- initially clean rutile TiO$_2$(110) with 0.9 adsorbed HF molecules per nm², surface unit cell of 1.15 nm²: r²SCAN+rVV10 (remark: from a provisional projection; sensitive to the slab's thickness) mean F-Ti ICOHP (added F bonded to 1 Ti) -6.00 eV, mean F-Ti bond order ICOBI (added F bonded to 1 Ti) 0.87
- Pd-site Al in amorphous Pd$_{80}$Si$_{20}$, site average: PBEsol on r²SCAN geometries (remark: not checked against measurements; a learned potential made the glass) substitution energy (against bulk Al and bulk Pd) -0.96 eV